Computed values

r2SCAN run on RbClO4 (Pnna) finished: enthalpy of formation = -0.72 eV per atom; vs measured: RbClO4 (Pnma): formation enthalpy -0.7552 eV/atom (298 K)
r2SCAN run on CaZn2P2 (P-3m1) finished: enthalpy of formation = -0.85 eV per atom
r2SCAN+D4 run on B4H4S6 (P1) finished: enthalpy of formation = -0.33 eV per atom
r2SCAN+rVV10 run on VCl3 (Pmmn) finished: enthalpy of formation = -1.65 eV per atom; vs measured: VCl3 (R-3): formation enthalpy -573 kJ/mol (298 K)
r2SCAN run on TiVC2 (P63/mmc), no spin finished: enthalpy of formation = -0.70 eV per atom
r2SCAN run on LiCrS (F-43m) finished: enthalpy of formation = -0.76 eV per atom
PBE run on YRhTe (Pnma), non-spin-polarized finished: enthalpy of formation = -1.00 eV per atom
optB88-vdW run on orthorhombic PdSe2 finished: enthalpy of formation = -0.26 eV per atom
PBE run on LiIrB (Fddd) finished: enthalpy of formation = -0.52 eV per atom
r2SCAN run on CsPdPb (P42/mmc) finished: enthalpy of formation = -0.25 eV per atom
r2SCAN run on Ra2BaTeO6 (Pc) finished: enthalpy of formation = -2.39 eV per atom
r2SCAN run on Tl3Mg2F7 (Cmmm) finished: enthalpy of formation = -2.87 eV per atom
r2SCAN run on NpFe4Al8 (I4/mmm) finished: enthalpy of formation = -0.33 eV per atom
r2SCAN run on CsFe4As4 (Cmmm) finished: enthalpy of formation = -0.22 eV per atom
r2SCAN run on Pa2VO6 (C2/m) finished: enthalpy of formation = -3.47 eV per atom
PBE run on Ti6FeSb2 (Fm-3m) finished: enthalpy of formation = -0.22 eV per atom